Computed values

[PBEsol] SrCu2N2 in P2/m, (010)-plane biaxial strain: +1.5%: longest N bond length in the first coordination shell = 2.017 Å, strain component in the direction normal to (010) = -0.760 %